Crystal, System, Method, Remark, Result
SiH3(NMe2) adsorbed on bare NiO(100), "coverage 0.73 per nm², intact", r²SCAN+rVV10, no Hubbard U, "Bader net charge on the adsorbed molecule or its fragments 0.34 e; change in vacuum level on adsorption -0.16 eV; adsorbate magnetic moment, Hirshfeld spin analysis, magnitude 0.04 Bohr magnetons"
cyclo[CH(SiI)CHCHCHCH] on Mo/Si-terminated (110)-oriented tetragonal MoSi2, -, rev-vdW-DF2, "some starts fell apart, so it may be short-lived", "net adsorbate charge (Bader partitioning of the electron density) -1.59 e; work-function difference between the surface with and without the adsorbate, one adsorbate per 1.25 nm² -0.28 eV; top harmonic vibrational frequency of the adsorbed species 3088 cm^-1"
HCOO on Rh(111) in the presence of preadsorbed acac (1.9 ligands/nm²), "1.57 nm² cell, acac: acetylacetonate", rev-vdW-DF2, -, net adsorbate charge (Bader partitioning of the electron density) -0.55 e; ΔWF on adsorption -0.06 eV; top harmonic vibrational frequency of the adsorbed species 2922 cm^-1
SiI2* on Mo3Si(110) (Si-terminated) with 4.4 Cl per nm² pre-adsorbed, 1.35 nm² cell, rev-vdW-DF2, -, net adsorbate charge (Bader partitioning of the electron density) -0.16 e; ΔWF on adsorption -0.13 eV; top harmonic vibrational frequency of the adsorbed species 404 cm^-1
AlHCl adsorbate on Al/Cu-terminated η2-CuAl(001) slab (axes b < c < a), -, rev-vdW-DF2, -, "net adsorbate charge (Bader partitioning of the electron density) -0.16 e; work-function difference between the surface with and without the adsorbate, one adsorbate per 1.23 nm² 0.75 eV; top harmonic vibrational frequency of the adsorbed species 1475 cm^-1"
Ni(CO)4 adsorbed on Ni-terminated δ-Ni2Si(100) (axes b < a < c) precovered with 13.4 Si per nm², 1.05 nm² cell, rev-vdW-DF2, the surface itself rearranges, net adsorbate charge (Bader partitioning of the electron density) -2.32 e; ΔWF on adsorption 0.08 eV; top harmonic vibrational frequency of the adsorbed species 2055 cm^-1
dicobalt hexacarbonyl tert-butylacetylene adsorbed on bare β-Ga2O3(010), "coverage 0.73 per nm², intact", r²SCAN+rVV10, "the surface is metastable, as it has a lower form", Bader net charge on the adsorbed molecule or its fragments 0.14 e; change in vacuum level on adsorption -1.06 eV
"CH2CHCH adsorbed on (110)-oriented, Al/Rh-terminated RhAl after predeposition of 11.9 Al atoms per nm²", 1.01 nm² cell, rev-vdW-DF2, -, net adsorbate charge (Bader partitioning of the electron density) -1.68 e; ΔWF on adsorption -0.43 eV; top harmonic vibrational frequency of the adsorbed species 2995 cm^-1
CHF3 on Si(111) whose top Si atoms each carry one Cl, "coverage 0.87 per nm², intact", r²SCAN+rVV10, -, Bader net charge on the adsorbed molecule or its fragments -0.01 e; change in vacuum level on adsorption 0.42 eV
"SiH2Cl2 adsorbed on GaN(0001), with three F for every four top Ga atoms", "coverage 0.95 per nm², intact", r²SCAN+rVV10, "the slab has an unscreened polarization field; at best metastable, as a reacted form is lower in r2SCAN+rVV10; a bond of the surface opens", Bader net charge on the adsorbed molecule or its fragments 0.47 e; change in vacuum level on adsorption 0.15 eV
SiF4(ads) on Si-terminated t-WSi2(112) (F precoverage = 9.6 nm⁻²), 1.24 nm² cell, rev-vdW-DF2, the surface itself rearranges; may include a further rebuilding of the surface, net adsorbate charge (Bader partitioning of the electron density) -0.01 e; ΔWF on adsorption -0.10 eV; top harmonic vibrational frequency of the adsorbed species 994 cm^-1
BF3 adsorbed on amorphous HfO2 with 6.7 F per nm², "coverage 0.84 per nm², intact", r²SCAN+rVV10, "one small patch, and a learned potential made the glass; the surface is metastable, as it has a lower form", Bader net charge on the adsorbed molecule or its fragments -0.01 e; change in vacuum level on adsorption 0.42 eV
iridium cyclopentadienyl cyclo-CCH2CH2CHCHCH2CH2CH adsorbate on the Ir(100) surface, -, rev-vdW-DF2, "an adsorbate's ring lies on the surface, and has nearly left its metal", "net adsorbate charge (Bader partitioning of the electron density) 0.00 e; work-function difference between the surface with and without the adsorbate, one adsorbate per 1.86 nm² -1.26 eV; top harmonic vibrational frequency of the adsorbed species 3036 cm^-1"
H atom adsorbed on the mixed Al/Ni-terminated NiAl(110) surface with 14.9 H/nm² preadsorbed, 0.94 nm² cell, rev-vdW-DF2, "the layer rearranges into a higher form than its reference, and a lower one may exist", net adsorbate charge (Bader partitioning of the electron density) -0.41 e; ΔWF on adsorption 0.00 eV; top harmonic vibrational frequency of the adsorbed species 1138 cm^-1
SiH2Cl adsorbed on Si-terminated NiSi2(111) precovered with 15.6 Ni per nm², 1.15 nm² cell, rev-vdW-DF2, -, net adsorbate charge (Bader partitioning of the electron density) 0.02 e; ΔWF on adsorption -0.11 eV; top harmonic vibrational frequency of the adsorbed species 1521 cm^-1
AlCl3 on Al/Ir-terminated IrAl(110) with 2.9 preadsorbed PF3 per nm², 1.02 nm² cell, rev-vdW-DF2, -, net adsorbate charge (Bader partitioning of the electron density) -0.17 e; ΔWF on adsorption 0.43 eV; top harmonic vibrational frequency of the adsorbed species 510 cm^-1